Crystal  Symmetry  System  measured  Functional  Remark  Surface energy σ [J/m2]
clinocervantite (SbO2)  -  (1 1 0) surface plane, film thickness 10.1 Å  -  LAK  doubtful: it includes the strain energy of another functional's geometry  1.50
hexagonal WSi2  P6422  (0001) surface, 8.9 Å film  -  DFT-PBE  -  1.93
tetragonal Ru2NbTi  P4/mmm  (1 1 0) surface plane, film thickness 8.6 Å  -  PET-OMat-S (machine-learned potential)  -  2.26
rhombohedral TiTaCAl  R3m  (11-20) surface plane, film thickness 9.2 Å  -  DFT-PBE  -  2.51
cubic Fe  Fm-3m  (0 0 1) surface plane, film thickness 13.6 Å  Fe (phase not stated): mean surface energy 2.1 J/m² (generally measured just below melting point)  EAM (force field)  -  1.57
ferroelectric LiTaO3  R3c  (11-20) surface, 5.2 Å film  -  r²SCAN+rVV10  -  1.39
trigonal TaSiC2  P3m1  (11-20) surface plane, film thickness 8.0 Å  -  DFT-PBE  doubtful: it includes the strain energy of another functional's geometry  1.96
trigonal MnCdTe2  P-3m1  (11-20) surface plane, film thickness 6.4 Å  -  DFT-PBE  -  0.29
tetragonal Zn5S2Se3  I-4m2  (1 0 0) surface plane, film thickness 6.0 Å  -  PBE+D4  doubtful: it includes the strain energy of another functional's geometry  0.60
trigonal GaIn2As3  P3m1  (11-20) surface plane, film thickness 8.4 Å  -  PBE+D3(BJ)  doubtful: it includes the strain energy of another functional's geometry  0.64
cubic VMn  Pm-3m  (1 1 0) surface plane, film thickness 8.0 Å  -  PET-OMat-S (machine-learned potential)  -  2.95
tetragonal TiZrSr2O6  I4/m  (1 0 0) surface plane, film thickness 5.6 Å  -  rigid-ion Morse (force field)  -  1.52
C54 TiSi2  -  (0 1 0) surface plane, film thickness 10.2 Å  -  CHGNet 0.3.0 (machine-learned potential)  -  1.11
L10 AlTi  -  (1 1 0) surface plane, film thickness 6.0 Å  -  DFT (LDA)  doubtful: it includes the strain energy of another functional's geometry  2.01
orthorhombic NiPdSi2  Pmn21  (0 1 0) surface plane, film thickness 16.0 Å  -  SevenNet-0 (machine-learned potential)  -  1.14
CoNiCu  I4mm  (100) surface, 6.2 Å film  -  EAM (force field)  -  2.00
monoclinic FeCo  P21/m  (0 1 0) surface plane, film thickness 16.0 Å  -  EAM (force field)  -  1.78
rhombohedral SnCdP2  R3m  (11-20) surface plane, film thickness 6.3 Å  -  DFT-PBE  -  0.51
orthorhombic MoGeO4  Cmmm  (0 1 0) surface plane, film thickness 13.4 Å  -  DFT-PBE  not the ground state  0.74
orthorhombic MgGeN2  Pna21  (100) surface, 8.3 Å film  -  PBE+D3  doubtful: it includes the strain energy of another functional's geometry  1.97
anti-CdI2-type Ti2O  P-3m1  (11-20) surface plane, film thickness 6.0 Å  -  DFT-PBE  -  2.14
orthorhombic WTa2CN2  Amm2  (0 1 0) surface plane, film thickness 18.4 Å  -  DFT-PBEsol  doubtful: it includes the strain energy of another functional's geometry  3.52
trigonal MoWTaP3  P3m1  (11-20) surface plane, film thickness 8.1 Å  -  DFT-PBEsol  -  2.72
trigonal Ca2NH  P-3m1  (10-10) surface plane, film thickness 12.0 Å  -  DFT (LDA)  doubtful: it includes the strain energy of another functional's geometry  0.96
orthorhombic CuK2As  Cmcm  (0 1 0) surface plane, film thickness 7.6 Å  -  PBE+D3  doubtful: it includes the strain energy of another functional's geometry  0.72
cubic Co  Fd-3m  (0 0 1) surface plane, film thickness 7.5 Å  Co (Fm-3m): mean surface energy 2.282 J/m² (high temperature, near melting point)  MEAM (force field)  -  2.06
rhombohedral Ga2In3P3As2  R3m  (11-20) surface plane, film thickness 8.2 Å  -  DFT-PBEsol  -  0.61
tetragonal NiCoFe2  P4/mmm  (1 1 0) surface plane, film thickness 4.1 Å  -  WC  doubtful: it includes the strain energy of another functional's geometry  2.47
cubic SnCs2Cl6  Fm-3m  (1 1 1) surface plane, film thickness 17.3 Å  -  rSCAN  doubtful: it includes the strain energy of another functional's geometry  0.05
PdSe2  Pa-3  (100) surface, 6.2 Å film  -  PET-OMat-S (machine-learned potential)  -  0.19
wurtzite BP  -  (10-10) surface plane, film thickness 11.0 Å  -  WC  doubtful: it includes the strain energy of another functional's geometry  1.73
tetragonal Ga2Nb3  P4/mbm  (1 0 0) surface plane, film thickness 3.5 Å  -  PET-OMat-S (machine-learned potential)  -  2.29